DFT results

- TiCoAl(100) slab [I4mm, #107], 7.0 Å thin film: GGA-PBEsol surface energy 2.51 J/m²